{"formula": "I atom transfer from adsorbed AlH3I to the Al-terminated Al3Ta(110) surface, leaving AlH3*", "xc": "rev-vdW-DF2", "remark": "this method missed its lab check", "forward activation barrier from the adsorbed reactant [eV]": 0.13}
{"formula": "the gas-phase dissociative ionization e⁻ + LuH3 → LuH2 + H⁺ + 2 e⁻", "xc": "B2GP-PLYP-D3(BJ)//ωB97X-D3(BJ)", "remark": "not checked against measurements", "reaction threshold energy from thermochemistry at 0 K [eV]": 16.52}